DFT results

Compound  Symmetry  Method  Theoretical electronic band gap [eV]
AcBrCl₂  Cmcm, No. 63  DD-r2SCANH with spin-orbit coupling  6.34
MoSb₂O₆  Pc, No. 7  HSE06 hybrid DFT  2.56